LaFe4Al8 (I4/mmm), at 5 GPa by PBEsol+SOC -> density of states within about 0.4 eV of the Fermi level 0.625 states/eV per atom, largest spin moment on one atom 1.487 μB, largest orbital moment on one atom, in size 0.049 μB